| Compound | Space group | Case | Functional | Result |
|---|---|---|---|---|
| Pd2AgZn6 | P-62m | - | r2SCAN+SOC | theoretical band-gap energy 0.00 eV |
| MgAl₂Se₄ | R3̄m | - | r2SCAN+D3(BJ) | volume 23.8 Å3/atom |
| Ga₄PAsSb₂ | Amm2 | - | r2SCAN meta-GGA | orientationally averaged effective hole mass (harmonic average) 0.086 m₀ |
| ZrGeO4 | Cmmm | +3% biaxial strain in the (001) plane, other dimensions held | r2SCAN meta-GGA | theoretical band-gap energy 1.79 eV |